First-principles data

DFT (PBEsol) gives a neutral Ba vacancy (site 1 of 2) in Ba3ScTi2O9 in P-3m1 (30-atom cell, from the pure elements) (remark: doubtful) a defect formation enthalpy ΔHf of 9.32 eV.

DFT-LDA gives Ru4CuAl5 in P4/mmm, no. 123 a D(E) averaged from about 0.2 eV below to about 0.2 eV above EF of 0.567 states/eV per atom.

DFT-LDA predicts that a thin film exposing the (001) face of MgZrN2 (about 11 Å thick ({11-20} on the underlying hexagonal axes)) has a calculated minimum vertical band gap of 1.675 eV.

PET-MAD-S 1.6 (machine-learned potential) predicts that Cd on the Sn site in Y3RhPd2Sn3 in P31m, no. 157 (1 in 9) has a substitution energy E_sub of 0.86 eV.

r2SCAN+rVV10 gives Se on the Br site in PdBr2 in P42/mnm, no. 136 (12.5% Se) a D(E) averaged from about 0.4 eV below to about 0.4 eV above EF of 0.475 states/eV per atom.

PET-OMat-S (machine-learned potential) gives HgZn4S3Te2 in Cm, no. 8 a B0 of 52 GPa.

HSE06 hybrid DFT predicts that the (110) surface of Ba2P in Fd-3m (11.6 Å film) has a calculated energy band gap of 0.00 eV.

r2SCAN meta-GGA gives Ga substituting for Si (12-fold site) in Ti10Si7 in P-31m (1 in 14) a D(E) averaged from about 0.4 eV below to about 0.4 eV above EF of 0.710 states/eV per atom.

mBEEF predicts that TiTaNbRh (110) in P4mm, no. 99 (9.0 Å film) has a calculated energy band gap of 0.00 eV.

rVV10 gives Cr on the W site in WMoS2Se2 in Pmn21, no. 31 (1 in 4) a substitution energy E_sub of 0.45 eV.

SCAN predicts that Se on the P site in RbCd4P2As in R-3m, no. 166 (12.5% Se) has a calculated HOMO-LUMO energy gap ΔEHL of 0.000 eV.

SevenNet-0 (machine-learned potential) predicts that TaMo8 in I4/mmm, no. 139 has a single-crystal elastic constant C44 of 24.50 GPa, a highest phonon frequency at q = 0 for the cell used in the calculation of 198.6 cm-1, a Poisson's ratio (Voigt–Reuss–Hill average) of 0.436, a polycrystalline longitudinal elastic wave velocity vl of 5.069 km/s, a polycrystalline shear wave velocity of 1.705 km/s and an elastic Debye temperature θD of 228.4 K.

HSE06 hybrid DFT predicts that P on the Te site (next to 3 Pd) in HfPdTe4 in P-3m1, no. 164 (1 in 16) (remark: doubtful: it includes the strain energy of another functional's geometry) has a substitution energy E_sub of 0.81 eV.

Experiment gives Cr2N (P-31m) a band gap of 0 eV (metallic, no gap). r2SCAN meta-GGA predicts that hexagonal Cr2N has a calculated energy band gap of 0.00 eV.

MS-PBEl predicts that Pd3Al in I4/mcm has a D(E) averaged from about 0.4 eV below to about 0.4 eV above EF of 0.590 states/eV per atom.

SevenNet-l3i5 (machine-learned potential) predicts that ZnCo5Al3Si6 in C2/m, no. 12 (close pair) has a pair interaction energy (negative = attractive) of 0.150 eV.